Calculated properties

PbPo (space group F-43m) / DFT-PBEsol (remark: without LO-TO splitting) / highest zone-center phonon frequency: 91 cm⁻¹
monoclinic intermetallic MgGa (space group C2/m, no. 12) / LAK / density of states within about 0.2 eV of the Fermi level: 0.339 states/eV per atom / mean Fermi velocity: 11.58 10⁵ m/s